{"formula": "antipolar o-Hf0.5Zr0.5O2 (Pbca) with 3.12% Ba cation substitution compensated by 1.56% vacancies on the O sublattice", "case": "εxx = εyy = +1% referred to the polar phase's (001) plane, this phase's own lowest-energy orientation, one SQS realization, Zr16Hf15BaO63", "xc": "r²SCAN+rVV10", "mean Bader charge on Ba atoms [e]": 1.54, "mean Bader charge on Hf atoms [e]": 2.73, "mean Bader charge on Zr atoms [e]": 2.68, "mean Bader charge on O atoms [e]": -1.35}